r²SCAN run on polar orthorhombic (Pca21) ZrO2 with uncompensated vacancies on 4.69% of the O sites, stress-free, Zr32O61 cell, uniform polarization reversal through the tetragonal structure (remark: not checked against measurements) finished: transition-state energy for polarization switching, relative to the initial polar state = 41.7 meV per formula unit, energy difference between the reversed and initial states at fixed dopant positions = 0.0 meV per formula unit, switched charge density along c divided by two (P_s) = 54.7 μC/cm²
LDA run on polar orthorhombic (Pca21) HfO₂ with Ce on 25% of the cation sites, zero external stress, single Hf₂₄Ce₈O₆₄ SQS cell, concerted ferroelectric switching by O migration across the cation layers via Pbcm (remark: not checked against measurements) finished: transition-state energy for polarization switching, relative to the initial polar state = 152.9 meV per formula unit, energy difference between the reversed and initial states at fixed dopant positions = 2.1 meV per formula unit, switched charge density along c divided by two (P_s) = 78.4 μC/cm²
r²SCAN run on wurtzite GaN containing 8.33 at.% lanthanum relative to total cations, ε = +1% (biaxial), (0001) film, Ga₄₄La₄N₄₈ SQS supercell, collective wurtzite-to-wurtzite inversion via the layered-hexagonal geometry (remark: not checked against measurements) finished: transition-state energy for polarization switching, relative to the initial polar state = 461.8 meV per formula unit, energy difference between the reversed and initial states at fixed dopant positions = 1.3 meV per formula unit, switched charge density along c divided by two (P_s) = 122.0 μC/cm²
r²SCAN run on wurtzite Al₀.₆₇Sc₀.₃₃N containing 16.7 at.% gallium relative to total cations, (0001) film biaxially strained by -3%, one Al₂₄Sc₁₆Ga₈N₄₈ SQS, P reversal in 48 f.u., lowest path found, path unconstrained (remark: not checked against measurements) finished: transition-state energy for polarization switching, relative to the initial polar state = 75.0 meV per formula unit
LDA run on HfO₂ in the polar orthorhombic Pca2_1 structure doped with Sn at 3.12% of cation sites and containing uncompensated O vacancies at 1.56% of O sites, zero external stress, single Hf₃₁SnO₆₃ SQS cell, concerted ferroelectric switching by O migration across the cation layers via Pbcm (remark: not checked against measurements) finished: transition-state energy for polarization switching, relative to the initial polar state = 154.3 meV per formula unit, energy difference between the reversed and initial states at fixed dopant positions = -0.1 meV per formula unit, switched charge density along c divided by two (P_s) = 66.7 μC/cm²
r2SCAN+rVV10 run on polar orthorhombic (Pca21) HfO2 with Yb on 6.25% of the cation sites and compensating vacancies on 1.56% of the O sites, stress-free, one quasi-random Hf30Yb2O63 cell, lowest unconstrained path found for polarization reversal in 32 formula units (remark: not checked against measurements) finished: transition-state energy for polarization switching, relative to the initial polar state = 53.0 meV per formula unit
PBEsol run on polar orthorhombic (Pca21) Hf₀.₅Zr₀.₅O₂ with Sc on 6.25% of the cation sites and compensating vacancies on 1.56% of the O sites, -1% biaxially strained (111) film, disorder represented by a single Hf₁₅Zr₁₅Sc₂O₆₃ SQS, concerted polarization flip along the tetragonal pathway (remark: not checked against measurements) finished: transition-state energy for polarization switching, relative to the initial polar state = 44.7 meV per formula unit, energy difference between the reversed and initial states at fixed dopant positions = 5.0 meV per formula unit, switched charge density along c divided by two (P_s) = 52.4 μC/cm²
r2SCAN+rVV10 run on Sc,Nb-codoped polar orthorhombic HfO₂ (Pca2₁) with 3.12% Sc and 3.12% Nb on the cation sites, zero external stress, single Hf₃₀ScNbO₆₄ SQS cell, concerted ferroelectric switching by O migration across the cation layers via Pbcm (remark: not checked against measurements) finished: transition-state energy for polarization switching, relative to the initial polar state = 164.0 meV per formula unit, energy difference between the reversed and initial states at fixed dopant positions = 0.0 meV per formula unit, switched charge density along c divided by two (P_s) = 68.3 μC/cm²
HSE06 on r2SCAN+rVV10 geometries run on wurtzite Al₀.₇₅Sc₀.₂₅N containing 12.5 at.% yttrium relative to total cations, zero stress, one Al₃₀Sc₁₂Y₆N₄₈ SQS supercell, coherent switching path through the planar layered-hexagonal structure (remark: not checked against measurements) finished: transition-state energy for polarization switching, relative to the initial polar state = 112.9 meV per formula unit
r2SCAN+rVV10 run on vacancy-compensated Ca-doped wurtzite Al₀.₇₅Sc₀.₂₅N (Ca on 6.25% of cation sites, vacancies on 2.08% of N sites), zero stress, one Al₃₃Sc₁₂Ca₃N₄₇ SQS supercell, best unconstrained minimum-energy path found for switching 48 f.u. (remark: not checked against measurements) finished: transition-state energy for polarization switching, relative to the initial polar state = 65.4 meV per formula unit
r2SCAN+rVV10 run on Al,Ce-codoped polar orthorhombic (Pca2_1) Hf₀.₅Zr₀.₅O₂ with Al on 6.25% and Ce on 3.12% of the cation sites and compensating vacancies on 1.56% of the O sites, zero external stress, single Zr₁₅Hf₁₄Al₂CeO₆₃ SQS cell, concerted ferroelectric switching by O migration across the cation layers via Pbcm (remark: not checked against measurements) finished: transition-state energy for polarization switching, relative to the initial polar state = 146.5 meV per formula unit, energy difference between the reversed and initial states at fixed dopant positions = 25.3 meV per formula unit, switched charge density along c divided by two (P_s) = 74.3 μC/cm²
HSE06 on r2SCAN+rVV10 geometries run on La,Ti-codoped polar orthorhombic (Pca2_1) Hf₀.₅Zr₀.₅O₂ with La on 6.25% and Ti on 3.12% of the cation sites and compensating vacancies on 1.56% of the O sites, zero stress, one Zr₁₅Hf₁₄La₂TiO₆₃ SQS supercell, best unconstrained minimum-energy path found for switching 32 f.u. (remark: not checked against measurements) finished: transition-state energy for polarization switching, relative to the initial polar state = 16.5 meV per formula unit
PBEsol run on polar orthorhombic (Pca21) Hf₀.₅Zr₀.₅O₂ with Nb on 12.5% of the cation sites and N on 6.25% of the anion sites, zero stress, one Hf₁₄Zr₁₄Nb₄O₆₀N₄ SQS supercell, best unconstrained minimum-energy path found for switching 32 f.u. (remark: not checked against measurements) finished: transition-state energy for polarization switching, relative to the initial polar state = 50.6 meV per formula unit
HSE06 on r2SCAN+rVV10 geometries run on wurtzite AlN containing 33.3 at.% ytterbium relative to total cations, zero stress, one Al₃₂Yb₁₆N₄₈ SQS supercell, coherent switching path through the planar layered-hexagonal structure (remark: not checked against measurements) finished: transition-state energy for polarization switching, relative to the initial polar state = 181.6 meV per formula unit
PBEsol run on polar orthorhombic (Pca21) HfO₂ with Si on 6.25% of the cation sites, (111) film with ε_xx = ε_yy = 0% in the film plane, one Hf₃₀Si₂O₆₄ SQS supercell, homogeneous reversal, former spacer layers carrying the polarization afterwards and former polar layers acting as spacers (remark: not checked against measurements; another path to the same state is lower) finished: transition-state energy for polarization switching, relative to the initial polar state = 38.5 meV per formula unit
LDA run on polar orthorhombic (Pca21) Hf0.5Zr0.5O2 with La on 6.25% of the cation sites and compensating vacancies on 1.56% of the O sites, (111) film at 0% biaxial strain, one quasi-random Hf15Zr15La2O63 cell, lowest unconstrained path found for polarization reversal in 32 formula units (remark: not checked against measurements) finished: transition-state energy for polarization switching, relative to the initial polar state = 40.4 meV per formula unit
r²SCAN run on wurtzite Al0.75Sc0.25N with La on 16.7% of the cation sites, (0001) film at 0% biaxial strain, one quasi-random Al28Sc12La8N48 cell, lowest unconstrained path found for polarization reversal in 48 formula units (remark: not checked against measurements) finished: transition-state energy for polarization switching, relative to the initial polar state = 23.2 meV per formula unit
LDA run on wurtzite AlN with In on 25% of the cation sites, with the dopants confined to every second basal plane, stress-free, Al36In12N48 cell, uniform polarization reversal through the layered hexagonal structure (remark: not checked against measurements) finished: transition-state energy for polarization switching, relative to the initial polar state = 354.2 meV per formula unit, energy difference between the reversed and initial states at fixed dopant positions = 0.1 meV per formula unit, switched charge density along c divided by two (P_s) = 132.3 μC/cm²
HSE06 on r2SCAN+rVV10 geometries run on Y,Gd-codoped polar orthorhombic (Pca2_1) HfO₂ with Y on 3.12% and Gd on 3.12% of the cation sites and compensating vacancies on 1.56% of the O sites, zero external stress, single Hf₃₀YGdO₆₃ SQS cell, concerted ferroelectric switching by O migration across the cation layers via Pbcm (remark: not checked against measurements) finished: transition-state energy for polarization switching, relative to the initial polar state = 189.6 meV per formula unit
HSE06 on r2SCAN+rVV10 geometries run on wurtzite Al₀.₇₅Sc₀.₂₅N containing 16.7 at.% lanthanum relative to total cations, zero stress, one Al₂₈Sc₁₂La₈N₄₈ SQS supercell, best unconstrained minimum-energy path found for switching 48 f.u. (remark: not checked against measurements; the path passes a structure below both polar states) finished: transition-state energy for polarization switching, relative to the initial polar state = 17.2 meV per formula unit
LDA run on La,Ce-codoped polar orthorhombic (Pca2_1) HfO₂ with La on 6.25% and Ce on 3.12% of the cation sites and compensating vacancies on 1.56% of the O sites, cell relaxed to zero stress, single Hf₂₉La₂CeO₆₃ SQS, all units switched together via the tetragonal structure (remark: not checked against measurements; the tetragonal structure is distorted) finished: transition-state energy for polarization switching, relative to the initial polar state = 57.9 meV per formula unit, energy difference between the reversed and initial states at fixed dopant positions = 34.0 meV per formula unit, switched charge density along c divided by two (P_s) = 48.2 μC/cm²
LDA run on polar orthorhombic (Pca21) Hf₀.₅Zr₀.₅O₂ with Nb on 6.25% of the cation sites and N on 3.12% of the anion sites, zero stress, one Hf₁₅Zr₁₅Nb₂O₆₂N₂ SQS supercell, best unconstrained minimum-energy path found for switching 32 f.u. (remark: not checked against measurements) finished: transition-state energy for polarization switching, relative to the initial polar state = 48.4 meV per formula unit
r2SCAN+rVV10 run on wurtzite GaN with Sc on 41.7% of the cation sites, (0001) film at 0% biaxial strain, one quasi-random Ga28Sc20N48 cell, lowest unconstrained path found for polarization reversal in 48 formula units (remark: not checked against measurements) finished: transition-state energy for polarization switching, relative to the initial polar state = 74.8 meV per formula unit
r²SCAN run on wurtzite Ga₀.₇₅Sc₀.₂₅N containing 12.5 at.% lanthanum relative to total cations, zero stress, one Ga₃₀Sc₁₂La₆N₄₈ SQS supercell, coherent switching path through the planar layered-hexagonal structure (remark: not checked against measurements) finished: transition-state energy for polarization switching, relative to the initial polar state = 238.5 meV per formula unit, energy difference between the reversed and initial states at fixed dopant positions = 5.5 meV per formula unit, switched charge density along c divided by two (P_s) = 108.4 μC/cm²